Simulation summary

At the r2SCAN level, NaBa4Bi3O12 (space group Im-3m) shows a volume of 15.7 Å³ per atom.

At the r2SCAN level, CsTl3F4 (space group #186) shows a volume of 26.6 Å³ per atom.